Simulation summary

| compound | symmetry | system | functional | remark | result |
|---|---|---|---|---|---|
| zinc-blende AlAs | F-43m | H on As's site, charge +2, H relaxed off the site, no free-carrier scattering | HSE06 (partly with r2SCAN force constants) + T-matrix and Boltzmann transport | the same calculation in r2SCAN missed its lab check on dopants that give free carriers; the defect's scattering is probably a little low | κ_lat(300 K) at a defect concentration of 1×10¹⁷ cm⁻³ 99.4 W m-1 K-1; lattice thermal conductivity at room temperature for a defect concentration of 1 × 10¹⁸ cm⁻³ 94.1 W m-1 K-1; lattice thermal conductivity (LTC) with 1 × 10^19 defects/cm^3 at room temperature 65.6 W m-1 K-1; phonon thermal conductivity at room temperature and a defect density of 1 × 10²⁰ cm⁻³ 25.2 W m-1 K-1; κL at room temperature with 1 × 10²¹ defects/cm³ 7.98 W m-1 K-1 |
| InAs (indium arsenide) | - | B(In), charge state q = 0 | HSE06 (partly with r2SCAN force constants) + T-matrix and Boltzmann transport | the same calculation in r2SCAN missed its lab check | κ_lat(300 K) at a defect concentration of 1×10¹⁷ cm⁻³ 27.2 W m-1 K-1; lattice thermal conductivity at room temperature for a defect concentration of 1 × 10¹⁸ cm⁻³ 27.0 W m-1 K-1; lattice thermal conductivity (LTC) with 1 × 10^19 defects/cm^3 at room temperature 25.1 W m-1 K-1; phonon thermal conductivity at room temperature and a defect density of 1 × 10²⁰ cm⁻³ 17.0 W m-1 K-1; κL at room temperature with 1 × 10²¹ defects/cm³ 7.29 W m-1 K-1 |
| AlN (aluminum nitride) | - | Ge(Al), +1 charge state, excluding phonon scattering by free carriers, isotropic average | PBEsol (partly with r2SCAN force constants) + T-matrix and Boltzmann transport | the same calculation in r2SCAN missed its lab check on dopants that give free carriers; the defect's scattering is probably a little low | κ_lat(300 K) at a defect concentration of 1×10¹⁷ cm⁻³ 312 W m-1 K-1; lattice thermal conductivity at room temperature for a defect concentration of 1 × 10¹⁸ cm⁻³ 309 W m-1 K-1; lattice thermal conductivity (LTC) with 1 × 10^19 defects/cm^3 at room temperature 279 W m-1 K-1; phonon thermal conductivity at room temperature and a defect density of 1 × 10²⁰ cm⁻³ 173 W m-1 K-1; κL at room temperature with 1 × 10²¹ defects/cm³ 63.8 W m-1 K-1 |
| GaAs (gallium arsenide) | - | Nᵢ, q = -1, defect density 1×10²⁰ cm⁻³, without phonon-carrier scattering | HSE06 (partly with r2SCAN force constants) + T-matrix and Boltzmann transport | the same calculation in r2SCAN missed its lab check on dopants that give free carriers; the defect's scattering is probably a little low; from a small supercell, whose images affect the defect strongly; rough, as an atom is too loosely held to be harmonic | κ_lat at room temperature with boundary scattering (L = 20 nm) 5.42 W m-1 K-1; κ_lat at room temperature with boundary scattering (L = 100 nm) 9.77 W m-1 K-1; κ_lat at room temperature with boundary scattering (L = 1000 nm) 14.5 W m-1 K-1 |
| β-silicon nitride | P6₃/m | Bᵢ, q = +1, defect density 1×10²⁰ cm⁻³, without phonon-carrier scattering | r2SCAN + T-matrix and Boltzmann transport | this method missed its lab check on dopants that give free carriers; the defect's scattering is probably a little low; this method makes the pure crystal's conductivity far too high | phonon thermal conductivity normal to the c-axis at room temperature 81.2 W m-1 K-1; κL ∥ c at room temperature 166 W m-1 K-1 |
| 4H-silicon carbide | P6₃mc | Ba(Si), 4H phase, silicon k position, q = -2, 1×10²⁶ defects/m³, orientation-averaged, no scattering by free electrons or holes | r2SCAN + T-matrix and Boltzmann transport | this method missed its lab check on dopants that give free carriers; the defect's scattering is probably a little low | κL (300 K, defect IFC perturbation only) 180 W m-1 K-1 |
| bixbyite indium oxide | - | Asᵢ, q = +3, defect density 1×10²⁰ cm⁻³, without phonon-carrier scattering | HSE06 (partly with r2SCAN force constants) + T-matrix and Boltzmann transport | the same calculation in r2SCAN missed its lab check on dopants that give free carriers; the defect's scattering is probably a little low; rough, as an atom is too loosely held to be harmonic | κ_lat at room temperature with defect-induced IFC changes alone (defect mass set to zero) 5.35 W m-1 K-1 |
| diamond (carbon) | - | B(C), defect charge -1, carrier-phonon scattering not included | HSE06 (partly with r2SCAN force constants) + T-matrix and Boltzmann transport | the same calculation in r2SCAN missed its lab check on dopants that give free carriers | κ_lat(300 K) at a defect concentration of 1×10¹⁷ cm⁻³ 2620 W m-1 K-1; lattice thermal conductivity at room temperature for a defect concentration of 1 × 10¹⁸ cm⁻³ 2610 W m-1 K-1; lattice thermal conductivity (LTC) with 1 × 10^19 defects/cm^3 at room temperature 2580 W m-1 K-1; phonon thermal conductivity at room temperature and a defect density of 1 × 10²⁰ cm⁻³ 2290 W m-1 K-1; κL at room temperature with 1 × 10²¹ defects/cm³ 1440 W m-1 K-1 |